1. Nb6Ga3N2 [P-31m]: DFT (r2SCAN) shear modulus 42 GPa, tensile modulus 118 GPa